Q: What does PBEsol+DMFT give for HfCoGe2 (P4/nmm)?
A: The largest lasting moment of a d shell in the paramagnet is 0.191 μB, the largest instantaneous moment of a d shell is 1.406 μB and the mass enhancement of the quasiparticles is 1.248.

Q: What does PBEsol+DMFT give for Fe₃CoPt₂Ni₂ (Pmmm)?
A: The largest lasting moment of a d shell in the paramagnet is 2.417 μB and the largest instantaneous moment of a d shell is 2.700 μB.

Q: What does PBEsol+DMFT give for MnCuNi₂Al₄ (P4/mmm)?
A: The largest lasting moment of a d shell in the paramagnet is 2.095 μB and the largest instantaneous moment of a d shell is 2.614 μB.

Q: What does PBEsol+DMFT give for V4TaC5 (I4/m)?
A: The largest lasting moment of a d shell in the paramagnet is 0.162 μB, the largest instantaneous moment of a d shell is 1.738 μB and the mass enhancement of the quasiparticles is 1.193.